Computed values

* Zn2Y (#74): DFT (r2SCAN) Drude plasma frequency 4.12 eV, rms band velocity at the Fermi level 5.00 ×10⁵ m/s, electrical resistivity times electron MFP 15.5 ×10⁻¹⁶ Ω m², minimum unscreened plasma frequency 3.72 eV, maximum Drude plasma frequency 4.72 eV, ρλ product along the best axis 13.1 ×10⁻¹⁶ Ω m²
* AuRh2Y6 (#71): DFT (r2SCAN) Drude plasma frequency 1.56 eV, rms band velocity at the Fermi level 1.54 ×10⁵ m/s, electrical resistivity times electron MFP 34.0 ×10⁻¹⁶ Ω m², minimum unscreened plasma frequency 1.40 eV, maximum Drude plasma frequency 1.71 eV, ρλ product along the best axis 29.7 ×10⁻¹⁶ Ω m²
* Ga2Au3Pd (#12): DFT (r2SCAN) Drude plasma frequency 5.49 eV, rms band velocity at the Fermi level 8.53 ×10⁵ m/s, electrical resistivity times electron MFP 14.6 ×10⁻¹⁶ Ω m², minimum unscreened plasma frequency 4.97 eV, maximum Drude plasma frequency 5.91 eV, ρλ product along the best axis 12.5 ×10⁻¹⁶ Ω m²
* Ga2AuTi3 (#123): DFT (r2SCAN) Drude plasma frequency 3.64 eV, rms band velocity at the Fermi level 3.44 ×10⁵ m/s, electrical resistivity times electron MFP 13.5 ×10⁻¹⁶ Ω m², minimum unscreened plasma frequency 2.80 eV, maximum Drude plasma frequency 4.00 eV, ρλ product along the best axis 11.4 ×10⁻¹⁶ Ω m²
* IrMo2V5 (#139): DFT (r2SCAN) Drude plasma frequency 5.07 eV, rms band velocity at the Fermi level 5.37 ×10⁵ m/s, electrical resistivity times electron MFP 11.1 ×10⁻¹⁶ Ω m², minimum unscreened plasma frequency 4.96 eV, maximum Drude plasma frequency 5.12 eV, ρλ product along the best axis 10.9 ×10⁻¹⁶ Ω m²
* Al3V2Ti2 (#65): DFT (r2SCAN) Drude plasma frequency 3.69 eV, rms band velocity at the Fermi level 3.12 ×10⁵ m/s, electrical resistivity times electron MFP 12.3 ×10⁻¹⁶ Ω m², minimum unscreened plasma frequency 2.45 eV, maximum Drude plasma frequency 4.56 eV, ρλ product along the best axis 8.78 ×10⁻¹⁶ Ω m²
* Zr2CuAs3 (P-4m2): DFT (r2SCAN) Drude plasma frequency 4.10 eV, rms band velocity at the Fermi level 6.78 ×10⁵ m/s, electrical resistivity times electron MFP 21.5 ×10⁻¹⁶ Ω m², minimum unscreened plasma frequency 2.09 eV, maximum Drude plasma frequency 4.80 eV, ρλ product along the best axis 16.5 ×10⁻¹⁶ Ω m²
* La4P2SeBr (#10): r²SCAN+rVV10 Drude plasma frequency 3.29 eV, rms band velocity at the Fermi level 5.29 ×10⁵ m/s, electrical resistivity times electron MFP 25.5 ×10⁻¹⁶ Ω m², minimum unscreened plasma frequency 2.52 eV, maximum Drude plasma frequency 3.63 eV, ρλ product along the best axis 21.4 ×10⁻¹⁶ Ω m²